gas-phase dissociative electron attachment e⁻ + Ru(EtCp)Et(CO) → Ru(EtCp)(CO) + C2H5⁻ by ωB97M-V//ωB97X-D3(BJ) (remark: not checked against measurements) => thermochemical threshold energy at 0 K 3.19 eV
CoCl(PH$_{3}$)⁺ formation from gas-phase CoCl$_{2}$(PH$_{3}$) (e⁻ + CoCl$_{2}$(PH$_{3}$) → CoCl(PH$_{3}$)⁺ + Cl + 2e⁻) by CCSD(T)//ωB97X-D3(BJ) (remark: not checked against measurements) => thermochemical threshold energy at 0 K 11.10 eV
gas-phase dissociative ionization e⁻ + Ir(allyl)2 → Ir(allyl)⁺ + allyl + 2 e⁻ by ωB97M-V//ωB97X-D3(BJ) (remark: not checked against measurements) => thermochemical threshold energy at 0 K 10.54 eV
gas-phase dissociative ionization e⁻ + AlMe3(AsH3) → AlMe2(AsH3)⁺ + CH3 + 2 e⁻ by B2GP-PLYP-D3(BJ)//ωB97X-D3(BJ) (remark: not checked against measurements) => thermochemical threshold energy at 0 K 8.72 eV
the gas-phase dissociative electron attachment e⁻ + Ta(NEt)Cl3 → TaCl3⁻ + NEt by ωB97M-V//ωB97X-D3(BJ) (remark: not checked against measurements; a ground state's spin is unsure) => thermochemical threshold energy at 0 K 4.67 eV
gas-phase dissociative electron attachment e⁻ + SnMeF → SnF + CH3⁻ by B2GP-PLYP-D3(BJ)//ωB97X-D3(BJ) (remark: not checked against measurements) => thermochemical threshold energy at 0 K 2.42 eV
dissociative electron attachment to gas-phase MnH(CO) yielding Mn(CO)⁻ + H by CCSD(T)//ωB97X-D3(BJ) (remark: not checked against measurements; spin-contaminated) => thermochemical threshold energy at 0 K 1.91 eV
polar dissociation of an isolated AsOBr molecule to AsBr⁺ and O⁻ by electron impact by B2GP-PLYP-D3(BJ)//ωB97X-D3(BJ) (remark: not checked against measurements) => thermochemical threshold energy at 0 K 12.46 eV
gas-phase electron-impact dissociative ionization W(CO)$_{2}$(PH$_{3}$) + e⁻ → CO⁺ + W(CO)(PH$_{3}$) + 2e⁻ by CCSD(T)//ωB97X-D3(BJ) (remark: not checked against measurements; some of this molecule's thresholds have a large triples correction) => thermochemical threshold energy at 0 K 16.72 eV
gas-phase dissociative electron attachment e⁻ + WOF4(NHMe2) → WOF3(NHMe2) + F⁻ by PBE0-D3(BJ)//ωB97X-D3(BJ) (remark: not checked against measurements) => thermochemical threshold energy at 0 K 1.64 eV
the gas-phase ion-pair formation e⁻ + TaCl2Br3 → TaClBr3⁺ + Cl⁻ + e⁻ by B2GP-PLYP-D3(BJ)//ωB97X-D3(BJ) (remark: not checked against measurements) => thermochemical threshold energy at 0 K 6.94 eV
gas-phase electron-impact dissociative ionization FeH + e⁻ → Fe⁺ + H + 2e⁻ by r2SCAN-D4//ωB97X-D3(BJ) (remark: not checked against measurements; a ground state's spin is unsure) => thermochemical threshold energy at 0 K 10.04 eV
Hf(NH$_{2}$) + Cl⁺ + 2e⁻ channel in the electron ionization of gas-phase HfCl(NH$_{2}$) by r2SCAN-D4//ωB97X-D3(BJ) (remark: not checked against measurements; the spin-orbit correction may lower a closed shell slightly too much) => thermochemical threshold energy at 0 K 18.34 eV
dissociative electron attachment to gas-phase ZrCl$_{4}$(PH$_{3}$) yielding ZrCl$_{3}$(PH$_{3}$)⁻ + Cl by PBE0-D3(BJ)//ωB97X-D3(BJ) (remark: not checked against measurements) => thermochemical threshold energy at 0 K 3.17 eV
Ti(OH)$_{3}$ + Cl⁺ + 2e⁻ channel in the electron ionization of gas-phase TiCl(OH)$_{3}$ by ωB97M-V//ωB97X-D3(BJ) (remark: not checked against measurements) => thermochemical threshold energy at 0 K 17.05 eV
the gas-phase dissociative electron attachment e⁻ + FeCpCl → FeCl⁻ + Cp by r2SCAN-D4//ωB97X-D3(BJ) (remark: not checked against measurements) => thermochemical threshold energy at 0 K 2.13 eV
gas-phase ion-pair formation e⁻ + Hf(NH2)(NMe2)3 → Hf(NH2)(NMe2)2⁺ + NMe2⁻ + e⁻ by r2SCAN-D4//ωB97X-D3(BJ) (remark: not checked against measurements) => thermochemical threshold energy at 0 K 8.86 eV
dissociative electron attachment to gas-phase TaF$_{3}$Cl yielding TaF$_{3}$⁻ + Cl by B2GP-PLYP-D3(BJ)//ωB97X-D3(BJ) (remark: not checked against measurements) => thermochemical threshold energy at 0 K 3.40 eV
the gas-phase dissociative ionization e⁻ + Ir(EtCp)(CO) → Ir(CO) + EtCp⁺ + 2 e⁻ by B2GP-PLYP-D3(BJ)//ωB97X-D3(BJ) (remark: not checked against measurements; a ground state's spin is unsure) => thermochemical threshold energy at 0 K 11.13 eV
gas-phase dissociative electron attachment e⁻ + GeMe2Br2 → GeMe2Br⁻ + Br by ωB97M-V//ωB97X-D3(BJ) (remark: not checked against measurements) => thermochemical threshold energy at 0 K 1.42 eV
dissociative electron attachment to gas-phase WH$_{6}$ yielding WH$_{5}$⁻ + H by PBE0-D3(BJ)//ωB97X-D3(BJ) (remark: not checked against measurements) => thermochemical threshold energy at 0 K 1.34 eV
gas-phase dissociative electron attachment e⁻ + Ru(allyl)Br(CO)3 → RuBr(CO)3 + allyl⁻ by r2SCAN-D4//ωB97X-D3(BJ) (remark: not checked against measurements) => thermochemical threshold energy at 0 K 2.10 eV
gas-phase ion-pair formation e⁻ + SiH2(NEtMe) → SiH2⁻ + NEtMe⁺ (rearranged) + e⁻ by ωB97M-V//ωB97X-D3(BJ) (remark: not checked against measurements) => thermochemical threshold energy at 0 K 7.03 eV
the gas-phase dissociative electron attachment e⁻ + NEtMe2 → NEtMe⁻ + CH3, parent molecule: ethyldimethylamine by ωB97M-V//ωB97X-D3(BJ) (remark: not checked against measurements) => thermochemical threshold energy at 0 K 2.67 eV
gas-phase dissociative electron attachment e⁻ + Ti(C5Me5)(OMe) → Ti(C5Me5)⁻ + OCH3 by PBE0-D3(BJ)//ωB97X-D3(BJ) (remark: not checked against measurements; a ground state's spin is unsure) => thermochemical threshold energy at 0 K 4.48 eV
the gas-phase dissociative ionization e⁻ + GeMeI2 → GeI2 + CH3⁺ + 2 e⁻ by PBE0-D3(BJ)//ωB97X-D3(BJ) (remark: not checked against measurements) => thermochemical threshold energy at 0 K 11.46 eV
gas-phase DEA channel Co(CO)(NO)(PF$_{3}$) + e⁻ → Co(CO)(NO)⁻ + PF$_{3}$ by r2SCAN-D4//ωB97X-D3(BJ) (remark: not checked against measurements) => thermochemical threshold energy at 0 K 0.12 eV
gas-phase dissociative electron attachment e⁻ + SnMe3(SiCl3) → SnMe2(SiCl3) + CH3⁻ by B2GP-PLYP-D3(BJ)//ωB97X-D3(BJ) (remark: not checked against measurements) => thermochemical threshold energy at 0 K 2.91 eV
the gas-phase dissociative electron attachment e⁻ + Co(NH2) → Co⁻ + NH2 by ωB97M-V//ωB97X-D3(BJ) (remark: not checked against measurements; spin-contaminated) => thermochemical threshold energy at 0 K 1.99 eV
polar dissociation of an isolated SiH$_{2}$I molecule to SiHI⁺ and H⁻ by electron impact by r2SCAN-D4//ωB97X-D3(BJ) (remark: not checked against measurements) => thermochemical threshold energy at 0 K 10.58 eV
reaction Se(SH)(g) + e⁻ → Se⁻(g) + SH(g) by CCSD(T)//ωB97X-D3(BJ) (remark: not checked against measurements) => thermochemical threshold energy at 0 K 0.64 eV
gas-phase ion-pair formation e⁻ + SbMe2(NHMe) → SbMe2⁻ + NHMe⁺ (rearranged) + e⁻ by r2SCAN-D4//ωB97X-D3(BJ) (remark: not checked against measurements) => thermochemical threshold energy at 0 K 7.69 eV